Compound; System; Functional; Remark; Result
bare ruthenium(0001); "reaction [C6H5N]H* + Ta(NtBu)(NMe2)3 → [C6H5N]Ta(NtBu)(NMe2)2* + HNMe2 (Ta(NtBu)(NMe2)3 = (tert-butylimido)tris(dimethylamido)tantalum) at a full inhibitor layer of aniline (bound by aniline → C6H6N* + ½ H2; 1.9 per nm²), 1.57 nm² periodic slab model"; r²SCAN+rVV10; not checked against measurements; "transition-state energy (relative to the separated reactants) -0.39 eV; activation barrier (from the adsorbed state) 0.76 eV; reaction energy (from the separated reactants to the adsorbed products) -1.17 eV; reaction energy (from the separated reactants to the separated products) -0.93 eV"
amorphous Al2O3 with 7.2 OH per nm²; reaction acetone → C3H5O* + H* (as an enolate), 1.11 nm² cell; r²SCAN+rVV10; "this method missed its lab check on barriers; a lower path may exist; one patch of a glass that a learned potential made; other bonds change too; the slab has a lower form"; transition-state energy (relative to the separated reactants) -0.05 eV
bare tungsten(110); "reaction Hf(NEtMe)4 → C12H31HfN4* + H* (by C-H scission; Hf(NEtMe)4 = tetrakis(ethylmethylamido)hafnium) at a full inhibitor layer of acetic acid (bound by AcOH → C2H3O2* + ½ H2; 7.4 per nm²), 1.48 nm² periodic slab model"; r²SCAN+rVV10; "not checked against measurements; from a constrained structure, not a true saddle; the inhibitors move aside, over an unknown barrier"; "transition-state energy (relative to the separated reactants) 3.03 eV; activation barrier (from the adsorbed state) 3.72 eV; shift of the transition-state energy by the inhibitor (inhibited less uninhibited surface, each at its best site) 6.44 eV"
bare cobalt(0001); "reaction Ru(EtCp)2 → C14H17Ru* + H* (by C-H scission; Ru(EtCp)2 = bis(ethylcyclopentadienyl)ruthenium) at a full inhibitor layer of (dimethylamino)trimethylsilane (bound by SiMe3(NMe2) → SiC5H14N* + ½ H2; 2.0 per nm²), 1.47 nm² periodic slab model"; rev-vdW-DF2//r²SCAN+rVV10; "not checked against measurements; the inhibitors move aside, over an unknown barrier"; "transition-state energy (relative to the separated reactants) 0.27 eV; activation barrier (from the adsorbed state) 1.06 eV; shift of the transition-state energy by the inhibitor (inhibited less uninhibited surface, each at its best site) 0.65 eV; reaction energy (from the separated reactants to the adsorbed products) -0.13 eV"
amorphous Si3N4 with 4.3 NH2 and 4.3 NH per nm²; "reaction MeSO3H → O3SMe* + H* (by O-H scission, opening one of the surface's Si-N bonds; MeSO3H = methanesulfonic acid), 1.16 nm² cell"; HSE06-D3(BJ)//r²SCAN+rVV10; "r2SCAN+rVV10 missed its lab check on barriers; a higher saddle may lie on the way; its edge-sharing tetrahedra may be unusually reactive; one patch of a glass that a learned potential made; the slab has a lower form"; "transition-state energy (relative to the separated reactants) -1.21 eV; largest barrier from a minimum on the path itself 0.42 eV"
amorphous organosilicate dielectric (SiCOH) averaging 0.33 methyl groups per silicon atom (simulated as Si30C10O55H30); reaction Si-CH3 + NH3 → Si-NH2 + CH4 of one molecule with one Si-CH3 bond, attack on Si bonded to 3 O and 1 C, cleaving one 1.83 Å bond to C that carries 3 H and 1 Si, at 110°, 111° and 112° to that bond, site chosen for low TS energy; PBE0-D3(BJ) on r²SCAN+rVV10 geometries; "barely checked against measurements; the glass is a bond-switching model; probably about 0.2 eV too low, to judge by coupled cluster on molecules"; "transition-state energy (relative to the free gas and the empty glass) 1.98 eV; activation barrier (from the molecule's lowest state beside the bond) 1.89 eV"
amorphous HfO2 with 6.7 OH per nm²; reaction ZrCl4 → ZrCl3* + Cl*, 1.19 nm² cell; ωB97M-V//r²SCAN+rVV10; "r2SCAN+rVV10 missed its lab check on barriers; one patch of a glass that a learned potential made"; transition-state energy (relative to the separated reactants) -1.93 eV
a-InGaZnO4 (6.9 OH/nm²); "reaction O-H* + HfCl4 → O-HfCl3* + HCl at a full inhibitor layer of aniline (bound by aniline + OH* → C6H6N* + H2O; 4.3 per nm²), 1.16 nm² periodic slab model"; HSE06-D3(BJ)//r²SCAN+rVV10; "not checked against measurements; from a constrained structure, not a true saddle; one patch of a glass that a learned potential made; the slab has a lower form; the top may be a constrained point on the way into the layer"; "transition-state energy (relative to the separated reactants) 0.97 eV; activation barrier (from the adsorbed state) 1.64 eV; shift of the transition-state energy by the inhibitor (inhibited less uninhibited surface, each at its best site) 2.86 eV"
borosilicate glass with four B to 15 Si (modelled as Si30B8O72); reaction Si-O + H2O → Si-OH + H-O of one molecule with one Si-O bond, at one 1.62 Å bond picked for a low transition state, with the attacked Si bonded to 4 O, and the leaving O to 2 Si at an angle of 149° to the bond; rev-vdW-DF2 on r²SCAN+rVV10 geometries; "barely checked against measurements; the glass is a bond-switching model; probably about 0.2 eV too low, to judge by coupled cluster on molecules"; "transition-state energy (relative to the free gas and the empty glass) 0.71 eV; activation barrier (from the molecule's lowest state beside the bond) 0.80 eV"
m-ZrO2(-111) hydroxylated with 4.5 bridging OH nm⁻²; "reaction O-H* + Hf(NMe2)4 → O-Hf(NMe2)3* + HNMe2 (Hf(NMe2)4 = tetrakis(dimethylamido)hafnium) at a full inhibitor layer of trimethoxy(propyl)silane (bound by Si(nPr)(OMe)3 + H* → SiC5H13O2* + CH4O; 2.3 per nm²), 1.33 nm² periodic slab model"; rev-vdW-DF2//r²SCAN+rVV10; "not checked against measurements; from a constrained structure, not a true saddle"; "transition-state energy (relative to the separated reactants) 3.45 eV; activation barrier (from the adsorbed state) 3.98 eV; shift of the transition-state energy by the inhibitor (inhibited less uninhibited surface, each at its best site) 5.34 eV"
non-crystalline TiO2; reaction Ti-O + HF → Ti-F + H-O of one molecule with one Ti-O bond, at one Ti–O–Ti linkage of 138°, 1.79 Å breaking bond selected for a low-energy final state, target Ti bonded to 5 O, leaving O to 2 Ti; rev-vdW-DF2 on r²SCAN+rVV10 geometries; "barely checked against measurements; a learned potential made the glass; other bonds change too; probably about 0.2 eV too low, to judge by coupled cluster on molecules; the search is unsure in glasses with a metal; the attacked bond doesn't fully break"; "transition-state energy (relative to the free gas and the empty glass) 0.40 eV; activation barrier (from the molecule's lowest state beside the bond) 0.61 eV"
a-SiO2 (4.1 OH/nm²); "reaction Mo(cht)(CO)3 → Mo(cht)(CO)2* + CO (Mo(cht)(CO)3 = tricarbonyl(cycloheptatriene)molybdenum) at a full inhibitor layer of butylphosphonic acid (bound by BuPO3H2 + OH* → PC4H10O3* + H2O; 3.4 per nm²), 1.45 nm² periodic slab model"; r²SCAN+rVV10; "not checked against measurements; from a constrained structure, not a true saddle; one patch of a glass that a learned potential made; the slab has a lower form"; "transition-state energy (relative to the separated reactants) 3.11 eV; activation barrier (from the adsorbed state) 3.87 eV; shift of the transition-state energy by the inhibitor (inhibited less uninhibited surface, each at its best site) 2.43 eV"
borophosphosilicate glass (BPSG) with 3 B and 2 P atoms per 14 Si atoms (Si28B6P4O75 cell); reaction Si-O + H2O → Si-OH + H-O of one molecule with one Si-O bond, at one 1.65 Å bond selected for low product energy, attacked Si coordinated by 4 O, leaving O by 1 P and 1 Si, Si–O–P angle 137°; r²SCAN+rVV10; "barely checked against measurements; the glass is a bond-switching model; probably about 0.2 eV too low, to judge by coupled cluster on molecules"; "transition-state energy (relative to the free gas and the empty glass) 0.66 eV; activation barrier (from the molecule's lowest state beside the bond) 0.73 eV"
Cu2O(100) with 5.6 bridging OH per nm² (a model of copper's native oxide); "reaction O-H* + HfCl4 → O-HfCl3* + HCl at a full inhibitor layer of 3-hexyne (bound by hexyne + H* → C6H11*; 2.8 per nm²), less one molecule per cell,, 1.43 nm² cell"; HSE06-D3(BJ)//r²SCAN+rVV10; "not checked against measurements; an unconfirmed saddle; other bonds change too"; "transition-state energy (relative to the separated reactants) -1.24 eV; activation barrier (from the adsorbed state) -0.04 eV; shift of the transition-state energy by the inhibitor (inhibited less uninhibited surface, each at its best site) -0.31 eV"
bare TiN(100) slab; "reaction Ru(dmbd)(CO)3 → Ru(dmbd)(CO)2* + CO* (Ru(dmbd)(CO)3 = tricarbonyl(2,3-dimethylbutadiene)ruthenium) at a full inhibitor layer of butanal (bound by butanal → C4H7O* + ½ H2; 5.6 per nm²), less one molecule per cell,, 1.78 nm² periodic slab model"; optB88-vdW//r²SCAN+rVV10; "not checked against measurements; a higher saddle may lie on the way; a spectator ligand has slipped on or left its metal; from a constrained structure, not a true saddle"; "transition-state energy (relative to the separated reactants) 1.40 eV; shift of the transition-state energy by the inhibitor (inhibited less uninhibited surface, each at its best site) 2.24 eV"
bare copper(111); "reaction HfCp(NMe2)3 → C11H22HfN3* + H* (by C-H scission; HfCp(NMe2)3 = (cyclopentadienyl)tris(dimethylamido)hafnium) at a full inhibitor layer of pivalic acid (bound by tBuCOOH → C5H9O2* + ½ H2; 3.4 per nm²), 1.48 nm² periodic slab model"; optB88-vdW//r²SCAN+rVV10; "not checked against measurements; an unconfirmed saddle; the inhibitors move aside, over an unknown barrier"; "transition-state energy (relative to the separated reactants) 0.84 eV; activation barrier (from the adsorbed state) 1.68 eV; shift of the transition-state energy by the inhibitor (inhibited less uninhibited surface, each at its best site) 1.37 eV"
disordered RuO2/Ru(0001) with 3.8 OH nm⁻², a stand-in for ruthenium's native oxide; "reaction O-H* + Ru(EtCp)2 → O-Ru(EtCp)* + EtCpH (Ru(EtCp)2 = bis(ethylcyclopentadienyl)ruthenium) at a full inhibitor layer of (dimethylamino)trimethylsilane (bound by SiMe3(NMe2) + H* → SiC3H9* + C2H7N; 2.5 per nm²), 1.57 nm² periodic slab model"; rev-vdW-DF2//r²SCAN+rVV10; "not checked against measurements; a lower path may exist; a surface atom is drawn up, over an unknown barrier; an unconfirmed saddle; its electronic state is in doubt; one patch of a glass that a learned potential made"; "transition-state energy (relative to the separated reactants) 2.83 eV; activation barrier (from the adsorbed state) 3.45 eV; shift of the transition-state energy by the inhibitor (inhibited less uninhibited surface, each at its best site) 2.37 eV"